{"compound": "AgBa₂Br₅", "space_group": "C2/c, monoclinic", "system": "constrained to the AgPb₂Br₅ lattice", "method": "r²SCAN", "static dielectric constant": 7.6}
{"compound": "MgZn₅S₄Se₂", "space_group": "P3m1, trigonal", "system": "+2% biaxial (0001) strain at constant perpendicular cell length", "method": "r²SCAN", "static dielectric constant": 9.0}
{"compound": "Sr3SSe2", "space_group": "P-3m1", "system": "at 0.5 GPa", "method": "r²SCAN", "static dielectric constant": 10.3}
{"compound": "R-Nb₂O₅", "space_group": "C2/m, monoclinic", "system": "uniaxial strain ε = +2% along [010]", "experiment": "unstrained Nb2O5 (amorphous): static permittivity = 40", "method": "PBEsol", "static dielectric constant": 30.1}